With r2SCAN, we obtain for As on the B site paired with substitutional C on the As site in cubic boron arsenide (q = -1, C3v) (remark: the cell may be too small; may depend on the cell's size and k-points) a mean C–B distance (defect C to 3 B neighbours) of 1.644 Å and a net μ_spin of 0 μ_B.